Computed values

formula  symmetry  case  method  remark  substitution energy E_sub [eV]
MoSTe  -  Re substituting for Mo (8-fold site) in a sheet, 1 in 12  r²SCAN  -  1.47
Sr₂Zn₄AlSn₃  #21  In-on-Zn substitution (In_Zn) (site 2 of 3), on 1 of 12 sublattice sites  PET-MAD-S 1.6 (machine-learned potential)  -  0.31
Na₂MnGeO₄  #7  Sb-on-Mn substitution (Sb_Mn), on 1 of 4 sublattice sites  r²SCAN  -  4.08
Sc₃Ni₇P₄  #12  Pt-on-Ni substitution (Pt_Ni) (site 2 of 4), on 1 of 14 sublattice sites  SevenNet-l3i5 (machine-learned potential)  -  0.11
Hf2Zr7  P-62m  Ti substituting for Zr (11-fold site), 1 in 21  r²SCAN  -  0.12
β-GaS  P63/mmc  B substituting for Ga, 1 in 16  HSE06+D3(BJ)  doubtful: it includes the strain energy of another functional's geometry  1.57
Ba₅CrN₅  #12  Si-on-N substitution (Si_N) (site 1 of 3), on 1 of 20 sublattice sites  WC  doubtful: it includes the strain energy of another functional's geometry  2.96
Ta₄TiC₅  #166  P-on-C substitution (P_C) (site 2 of 3), on 1 of 20 sublattice sites  PBEsol  -  1.91
Rh7Pt  Fm-3m  Co substituting for Pt, 1 in 4  SevenNet-l3i5 (machine-learned potential)  -  0.18
AgTaS₃  #63  Au-on-Ag substitution (Au_Ag), on 1 of 6 sublattice sites  PBEsol  -  0.22
Mg₂Rh  #189  Li-on-Mg substitution (Li_Mg) (12-fold site), on 1 of 18 sublattice sites  LDA  doubtful: it includes the strain energy of another functional's geometry  0.38
Ga₅BAs₆  #1  Si-on-As substitution (Si_As) (site 5 of 6), on 1 of 24 sublattice sites  r2SCAN+SOC  doubtful: it includes the strain energy of another functional's geometry  0.94
La₂Pt₃Zn₂  #11  Au-on-Zn substitution (Au_Zn), on 1 of 8 sublattice sites  r2SCAN+D3(BJ)-ATM  -  0.18
Ag2TeSe4  Pbam  Sb substituting for Se (2-fold site), 1 in 16  r²SCAN  doubtful: the cells may differ in a second way, such as a distortion that only some of them made, so their differences needn't come from the stated change  -0.44
bridgmanite (MgSiO₃)  #62  C-on-O substitution (C_O) (4-fold site), on 1 of 24 sublattice sites  LDA  doubtful: it includes the strain energy of another functional's geometry  9.88
LiCuIn2Se4  I-42m  Ge substituting for In, 1 in 8  PET-MAD-S 1.6 (machine-learned potential)  -  1.68
CoSn₂  #140  Ni-on-Co substitution (Ni_Co), on 1 of 8 sublattice sites  PBEsol  -  -0.19
Sc₃In₂GaN₆  #6  Zr-on-Sc substitution (Zr_Sc) (site 3 of 3), on 1 of 12 sublattice sites  r2SCAN+rVV10  doubtful  0.79
Ti₂CrIr  #225  Ag-on-Ir substitution (Ag_Ir), on 1 of 8 sublattice sites  SevenNet-0 (machine-learned potential)  -  2.74
ZrSnS₂Se₂  #12  Te-on-Se substitution (Te_Se) (next to 1 Sn and 2 Zr), on 1 of 8 sublattice sites  MACE-MPA-0+D3(BJ) (machine-learned potential)  -  0.60
MgHf2C  R-3m  B substituting for C, 1 in 13  rev-vdW-DF2  doubtful: it includes the strain energy of another functional's geometry  0.85
Pb₇S₄Se₃  #8  Au-on-Pb substitution (Au_Pb) (site 7 of 7), on 1 of 21 sublattice sites  HSE06  doubtful: it includes the strain energy of another functional's geometry  2.19
AlB2-type HfB2  P6/mmm  Pd substituting for Hf, 1 in 8  r²SCAN  -  4.95
Y₂Sc₂GaN₅  #160  Pb-on-Sc substitution (Pb_Sc) (site 2 of 2), on 1 of 6 sublattice sites  PET-OMat-S (machine-learned potential)  -  6.51